HSE gives Bi₂AgNaS₄ (space group P2/m, no. 10) a theoretical energy band gap of 1.27 eV.
In the lab, ReAgO4 (I41/a) shows a formation enthalpy of -176 kcal/mol (298 K). r²SCAN gives ReAgO₄ (space group P3₁21, no. 152) a formation energy per atom of -1.36 eV atom⁻¹.
r²SCAN predicts that TiScCN (space group R3m, no. 160) has a theoretical density of 4.56 g/cm³, a formation energy ΔEcp relative to the most competing phases of 140 meV/atom, a cohesive energy Ec of 6.72 eV atom⁻¹ and an electronic DOS g(EF) of 0.09 per eV per atom.
r²SCAN gives BiTl₂ (space group P6̄2m, no. 189) an Allen-Dynes logarithmic average frequency ωln calculated with the r2SCAN functional of 3.5 meV, a defect-free London length λL with the r2SCAN functional of 91 nm, a r2SCAN superconducting coherence length in the clean limit of 126 nm, a r2SCAN superconducting gap anisotropy on the Fermi surface of 29 % and a r2SCAN product λ⟨ω²⟩ of EPC constant and mean square phonon frequency of 24 meV².